Crystal	Case	Functional	Remark	Result
hexafluoroacetylacetone (enol) adsorbed on bare α-Al2O3(0001)	undissociated, 0.73 molecules/nm²	r2SCAN+rVV10	at best metastable, as a reacted form is lower in r2SCAN+rVV10; a bond of the surface opens	surface preparation energy (distortion to the adsorption geometry) 2.12 eV; E(adsorbate in adsorbed geometry) − E(relaxed free adsorbate) 2.67 eV; interaction energy between the distorted adsorbate and distorted surface -6.51 eV; nonlocal correlation contribution to the adsorption energy (dispersion) -0.60 eV
atomic F adsorbed on α-cristobalite SiO2(101) with 4.9 F per nm²	adsorbate surface density 0.61 × 10¹⁸ m⁻²	r2SCAN+rVV10	a bond of the surface opens	surface preparation energy (distortion to the adsorption geometry) 6.42 eV; interaction energy between the distorted adsorbate and distorted surface -7.44 eV; nonlocal correlation contribution to the adsorption energy (dispersion) -0.05 eV; ΔZPE of adsorption 0.07 eV; highest harmonic vibrational frequency of the adsorbate 946 cm⁻¹
SiMe3F adsorbed on bare Si(100), with buckled dimers (p(2×2))	coverage 0.85 per nm², intact	r2SCAN+rVV10	at best metastable, as a reacted form is lower in r2SCAN+rVV10	surface preparation energy (distortion to the adsorption geometry) 0.11 eV; E(adsorbate in adsorbed geometry) − E(relaxed free adsorbate) 0.15 eV; interaction energy between the distorted adsorbate and distorted surface -0.92 eV; nonlocal correlation contribution to the adsorption energy (dispersion) -0.28 eV
(benzene)(1,3-cyclohexadiene)ruthenium adsorbed on β-Si3N4(0001) with 6.0 NH2 and 6.0 NH per nm²	coverage 0.67 per nm², intact	r2SCAN+rVV10	-	surface preparation energy (distortion to the adsorption geometry) 0.02 eV; E(adsorbate in adsorbed geometry) − E(relaxed free adsorbate) 0.02 eV; interaction energy between the distorted adsorbate and distorted surface -0.72 eV; nonlocal correlation contribution to the adsorption energy (dispersion) -0.48 eV
SiHMe3 adsorbed on bare CoSi2(111), ending in a Si-Co-Si trilayer	undissociated, 0.91 molecules/nm²	r2SCAN+rVV10	at best metastable, as a reacted form is lower in r2SCAN+rVV10	surface preparation energy (distortion to the adsorption geometry) 0.05 eV; E(adsorbate in adsorbed geometry) − E(relaxed free adsorbate) 0.14 eV; interaction energy between the distorted adsorbate and distorted surface -0.72 eV; nonlocal correlation contribution to the adsorption energy (dispersion) -0.33 eV
AlMe2Cl adsorbed on amorphous HfO2 with 6.7 OH per nm²	coverage 0.84 per nm², intact	r2SCAN+rVV10	one small patch, and a learned potential made the glass	surface preparation energy (distortion to the adsorption geometry) 0.64 eV; E(adsorbate in adsorbed geometry) − E(relaxed free adsorbate) 0.61 eV; interaction energy between the distorted adsorbate and distorted surface -3.43 eV; nonlocal correlation contribution to the adsorption energy (dispersion) -0.33 eV
TiCl4 adsorbed on fluorinated anatase TiO2(001), with 4.7 terminal F per nm²	undissociated, 0.78 molecules/nm²	r2SCAN+rVV10	the real surface's reconstruction is left out	surface preparation energy (distortion to the adsorption geometry) 1.59 eV; E(adsorbate in adsorbed geometry) − E(relaxed free adsorbate) 1.60 eV; interaction energy between the distorted adsorbate and distorted surface -4.56 eV; nonlocal correlation contribution to the adsorption energy (dispersion) -0.55 eV; ΔZPE of adsorption 0.03 eV; highest harmonic vibrational frequency of the adsorbate 630 cm⁻¹
SiHMe(OEt)2 adsorbed on bare Cu(111)	undissociated, 0.67 molecules/nm²	r2SCAN+rVV10	-	surface preparation energy (distortion to the adsorption geometry) 0.05 eV; E(adsorbate in adsorbed geometry) − E(relaxed free adsorbate) 0.08 eV; interaction energy between the distorted adsorbate and distorted surface -1.31 eV; nonlocal correlation contribution to the adsorption energy (dispersion) -0.64 eV
CO2 adsorbed on Ru(0001), with a full layer of H in fcc hollows	coverage 0.99 per nm², intact	r2SCAN+rVV10	-	surface preparation energy (distortion to the adsorption geometry) 0.00 eV; E(adsorbate in adsorbed geometry) − E(relaxed free adsorbate) 0.00 eV; interaction energy between the distorted adsorbate and distorted surface -0.20 eV; nonlocal correlation contribution to the adsorption energy (dispersion) -0.14 eV; ΔZPE of adsorption 0.01 eV; highest harmonic vibrational frequency of the adsorbate 2401 cm⁻¹
imidazole adsorbed on Mo(110), with half a layer of O in threefold hollows (2×1)	undissociated, 0.89 molecules/nm²	r2SCAN+rVV10	at best metastable, as a reacted form is lower in r2SCAN+rVV10	surface preparation energy (distortion to the adsorption geometry) 0.15 eV; E(adsorbate in adsorbed geometry) − E(relaxed free adsorbate) 0.07 eV; interaction energy between the distorted adsorbate and distorted surface -1.66 eV; nonlocal correlation contribution to the adsorption energy (dispersion) -0.45 eV
N2H4 adsorbate on hydroxylated hexagonal wurtzite ZnO(10-10) with surface densities of 3.0 nm⁻² terminal OH, 3.0 nm⁻² bridging OH and 3.0 nm⁻² H2O	undissociated, 0.75 molecules/nm²	r2SCAN+rVV10	-	surface preparation energy (distortion to the adsorption geometry) 0.48 eV; E(adsorbate in adsorbed geometry) − E(relaxed free adsorbate) 0.03 eV; interaction energy between the distorted adsorbate and distorted surface -1.31 eV; nonlocal correlation contribution to the adsorption energy (dispersion) -0.19 eV; ΔZPE of adsorption 0.08 eV; highest harmonic vibrational frequency of the adsorbate 3554 cm⁻¹
HfCp(NMe2)3 adsorbed on fluorinated monoclinic ZrO2(-111), with 18.0 F per nm²	coverage 0.75 per nm², intact	r2SCAN+rVV10	the surface is metastable, as it has a lower form; a bond of the surface opens	surface preparation energy (distortion to the adsorption geometry) 1.92 eV; E(adsorbate in adsorbed geometry) − E(relaxed free adsorbate) 1.00 eV; interaction energy between the distorted adsorbate and distorted surface -4.65 eV; nonlocal correlation contribution to the adsorption energy (dispersion) -0.68 eV